First-principles data

* amorphous In-Ga-Zn-O (In:Ga:Zn = 5:1:6), In atom (neighbours O at 2.07, 2.07, 2.08 and 2.15 Å; nearest metal In at 3.11 Å; 2.02 Å from the defect) at an O vacancy (charge +1; the missing O was bonded to 2 In and 2 Zn; nearest metals Zn at 2.0 Å, In at 2.0 Å, In at 2.1 Å, Zn at 2.2 Å and Zn at 3.1 Å): LAK on r2SCAN geometries (remark: a learned potential made the glass; it may ionize in a larger cell; this form is never the stable one in HSE06) net s spin on the atom (in its PAW sphere) 0.008 electrons, net p spin on the atom (in its PAW sphere) 0.006 electrons, net d spin on the atom (in its PAW sphere) 0.005 electrons
* amorphous InZnO_x (In/Zn = 1/1), O atom (neighbours Zn at 2.06 Å (which has 4 O), Zn at 2.15 Å (5 O), In at 2.18 Å (6 O), In at 2.28 Å (5 O); 2.84 Å from the defect) at an O vacancy (charge +1; the missing O was bonded to 2 In and 1 Zn; nearest metals In at 1.9 Å, In at 2.0 Å, Zn at 2.1 Å, Zn at 3.4 Å and Zn at 3.4 Å): HSE06 on r2SCAN geometries (remark: a learned potential made the glass; it may ionize in a larger cell; this form is never the stable one in HSE06) net s spin on the atom (in its PAW sphere) 0.009 electrons, net p spin on the atom (in its PAW sphere) 0.065 electrons